First-principles data

- a-SiO2 with an OH site density of 4.1 sites/nm², reaction O-H* + SiH(NMe2)3 → O-SiH(NMe2)2* + HNMe2 (SiH(NMe2)3 = tris(dimethylamino)silane) at a full inhibitor layer of (dimethylamino)trimethylsilane (bound by SiMe3(NMe2) + H* → SiC3H9* + C2H7N; 2.8 per nm²), less one molecule per cell,, cell footprint 1.45 nm²: r²SCAN+rVV10 (remark: not checked against measurements; a higher saddle may lie on the way; an unconfirmed saddle; one patch of a glass that a learned potential made; the slab has a lower form) transition-state energy relative to the separated reactants 0.19 eV, surface reaction barrier starting from the adsorbed state 0.89 eV, ΔETS = ETS(with inhibitor) − ETS(without inhibitor), best site on each surface 0.85 eV
- bare TiN(100), reaction WCl5 → WCl4* + Cl* at a full inhibitor layer of aniline (bound by aniline → C6H6N* + ½ H2; 4.5 per nm²), less one molecule per cell,, 1.78 nm² cell: r²SCAN+rVV10 (remark: not checked against measurements; from a constrained structure, not a true saddle) transition-state energy relative to the separated reactants -3.01 eV, ΔETS = ETS(with inhibitor) − ETS(without inhibitor), best site on each surface 1.88 eV
- bare Ru(0001), reaction Ru(chd)(CO)3 → C9H7O3Ru* + H* (by C-H scission; Ru(chd)(CO)3 = tricarbonyl(1,3-cyclohexadiene)ruthenium) at a full inhibitor layer of butanethiol (bound by BuSH → C4H9S* + ½ H2; 5.7 per nm²), less one molecule per cell,, 1.57 nm² cell: optB88-vdW//r²SCAN+rVV10 (remark: not checked against measurements; an unconfirmed saddle) transition-state energy relative to the separated reactants 0.69 eV, surface reaction barrier starting from the adsorbed state 1.34 eV, ΔETS = ETS(with inhibitor) − ETS(without inhibitor), best site on each surface 2.83 eV
- 7 at.% F-doped silica glass (SiOF) modeled as Si36F8O68, reaction Si-O + NH3 → Si-NH2 + H-O of one molecule with one Si-O bond, one typical bond, r = 1.62 Å, θ(Si–O–Si) = 141°, nearest neighbors of attacked Si: 4 O, of leaving O: 2 Si: rev-vdW-DF2 on r²SCAN+rVV10 geometries (remark: barely checked against measurements; the glass is a bond-switching model; probably about 0.2 eV too low, to judge by coupled cluster on molecules) transition-state energy relative to the gas-phase molecule and pristine glass 1.46 eV, activation barrier ΔE‡ referenced to the molecule's most stable precursor state at the bond 1.87 eV
- m-ZrO2(-111) hydroxylated with 4.5 bridging OH nm⁻², reaction O-H* + MoCl5 → O-MoCl4* + HCl at a full inhibitor layer of trimethoxy(propyl)silane (bound by Si(nPr)(OMe)3 + H* → SiC5H13O2* + CH4O; 2.3 per nm²), cell footprint 1.33 nm²: rev-vdW-DF2//r²SCAN+rVV10 (remark: not checked against measurements; a higher saddle may lie on the way; from a constrained structure, not a true saddle) transition-state energy relative to the separated reactants 2.52 eV, surface reaction barrier starting from the adsorbed state 2.91 eV, ΔETS = ETS(with inhibitor) − ETS(without inhibitor), best site on each surface 4.22 eV
- a-SiCN:H (39 at.% H, Si36N22C28H54), reaction Si-CH3 + H2S → Si-SH + CH4 of one molecule with one Si-CH3 bond, a single 1.88 Å bond, picked for its low TS energy, between the attacked Si (bound to 1 N, 3 C) and the leaving C (bound to 3 H, 1 Si, angles to the bond 106°, 112°, 116°): r²SCAN on r²SCAN+rVV10 geometries (remark: barely checked against measurements; the glass is a bond-switching model; probably about 0.2 eV too low, to judge by coupled cluster on molecules) transition-state energy relative to the gas-phase molecule and pristine glass 1.90 eV, activation barrier ΔE‡ referenced to the molecule's most stable precursor state at the bond 2.00 eV
- amorphous Si3N4 surface with 4.3 NH2 nm⁻² and 4.3 NH nm⁻², reaction N-H* + Hf(MeCp)2Me(OMe) → N-Hf(MeCp)2Me* + MeOH (Hf(MeCp)2Me(OMe) = methoxo(methyl)bis(methylcyclopentadienyl)hafnium) at a full inhibitor layer of butanal (bound by butanal → C4H8O*; 0.9 per nm²), cell footprint 1.16 nm²: HSE06-D3(BJ)//r²SCAN+rVV10 (remark: not checked against measurements; its edge-sharing tetrahedra may be unusually reactive; one patch of a glass that a learned potential made; the slab has a lower form) transition-state energy relative to the separated reactants -0.03 eV, surface reaction barrier starting from the adsorbed state 1.18 eV, ΔETS = ETS(with inhibitor) − ETS(without inhibitor), best site on each surface 0.21 eV, E(adsorbed products) − E(separated reactants) -0.67 eV, ΔE_rxn (separated reactants → separated products) -0.21 eV
- pristine Cu(111), reaction [C4H9S]* + HfI4 → I* + [C4H9S]HfI3 at a full inhibitor layer of butanethiol (bound by BuSH → C4H9S* + ½ H2; 6.1 per nm²), less one molecule per cell,, cell footprint 1.48 nm²: optB88-vdW//r²SCAN+rVV10 (remark: not checked against measurements; from a constrained structure, not a true saddle) transition-state energy relative to the separated reactants 0.87 eV, surface reaction barrier starting from the adsorbed state 1.70 eV
- hydrogen-terminated 4H-SiC(0001) surface with one H bonded to each topmost Si, reaction Si-H* + MoOCl4 → Si-(MoOCl4·H)*, cell footprint 0.98 nm²: r²SCAN+rVV10 (remark: this method missed its lab check on barriers; on the hexagonally stacked one of this polytype's two terraces) transition-state energy relative to the separated reactants 1.22 eV
- pristine Mo(110), reaction InCp → In* + C5H5* (InCp = (cyclopentadienyl)indium), cell footprint 1.12 nm²: rev-vdW-DF2//r²SCAN+rVV10 (remark: r2SCAN+rVV10 missed its lab check on barriers; a higher saddle may lie on the way) transition-state energy relative to the separated reactants -2.30 eV
- amorphous HfO2 with 6.7 OH per nm², reaction MoO2Cl2 → MoO2Cl* + Cl* at a full inhibitor layer of butylphosphonic acid (bound by BuPO3H2 + OH* → PC4H10O3* + H2O; 3.3 per nm²), 1.19 nm² cell: r²SCAN+rVV10 (remark: not checked against measurements; an unconfirmed saddle; one patch of a glass that a learned potential made) transition-state energy relative to the separated reactants -0.10 eV, surface reaction barrier starting from the adsorbed state 0.66 eV, ΔETS = ETS(with inhibitor) − ETS(without inhibitor), best site on each surface 1.64 eV
- a-MoO3 with 4.1 OH/nm² (Mo native oxide model), reaction O-H* + Ru(tmm)(CO)3 → O-Ru(CO)3(tmm·H)* (Ru(tmm)(CO)3 = tricarbonyl(trimethylenemethane)ruthenium) at a full inhibitor layer of acetic acid (bound by AcOH + OH* → C2H3O2* + H2O; 4.1 per nm²), less one molecule per cell,, cell footprint 1.46 nm²: r²SCAN+rVV10 (remark: not checked against measurements; a structure isn't fully relaxed; from a constrained structure, not a true saddle; one patch of a glass that a learned potential made; the reference layer relaxed to a lower form) transition-state energy relative to the separated reactants 0.47 eV, surface reaction barrier starting from the adsorbed state 1.04 eV, ΔETS = ETS(with inhibitor) − ETS(without inhibitor), best site on each surface 0.42 eV
- amorphous carbon-doped silicon oxide (SiCOH) with a methyl/Si molar ratio of unity (represented by Si22C22O33H66), reaction Si-O + HF → Si-F + H-O of one molecule with one Si-O bond, attack at the Si of one SiO2C2 unit, 1.64 Å bond picked for low saddle-point energy, leaving O shared by 2 Si with a bridging angle of 137°: rev-vdW-DF2 on r²SCAN+rVV10 geometries (remark: barely checked against measurements; the glass is a bond-switching model; probably about 0.2 eV too low, to judge by coupled cluster on molecules; the highest of 2 saddles) transition-state energy relative to the gas-phase molecule and pristine glass 0.56 eV, activation barrier ΔE‡ referenced to the molecule's most stable precursor state at the bond 1.02 eV
- bare Ge(001)-2×1 surface, reaction SiH2Cl2(g) → SiHCl2* + H* (dissociative adsorption; SiHCl2 goes to the P atom and H to the Ge atom) at the two atoms of one dimer (bare Ge and bare P), cell cross-section 2.56 nm² parallel to the surface: HSE06-D3(BJ)//r²SCAN+rVV10 (remark: r2SCAN+rVV10 missed its lab check on barriers; its electronic state is in doubt) transition-state energy relative to the separated reactants -0.26 eV
- pristine W(110), reaction [S]* + Hf(OiPr)4 → OiPr* + [S]Hf(OiPr)3* (Hf(OiPr)4 = tetraisopropoxohafnium) at a full inhibitor layer of butanethiol (bound by BuSH → C4H9* + S* + ½ H2; 2.7 per nm²), cell footprint 1.48 nm²: r²SCAN+rVV10 (remark: not checked against measurements; an unconfirmed saddle) transition-state energy relative to the separated reactants 0.18 eV, surface reaction barrier starting from the adsorbed state 1.17 eV
- a-Al2O3 with an OH site density of 7.2 sites/nm², reaction O-H* + MoOF4 → O-MoOF3* + HF at a full inhibitor layer of aniline (bound by aniline + OH* → C6H6N* + H2O; 4.5 per nm²), cell footprint 1.11 nm²: rev-vdW-DF2//r²SCAN+rVV10 (remark: not checked against measurements; from a constrained structure, not a true saddle; one patch of a glass that a learned potential made; the slab has a lower form; the true top may be higher) transition-state energy relative to the separated reactants 1.72 eV, surface reaction barrier starting from the adsorbed state 2.11 eV, ΔETS = ETS(with inhibitor) − ETS(without inhibitor), best site on each surface 2.75 eV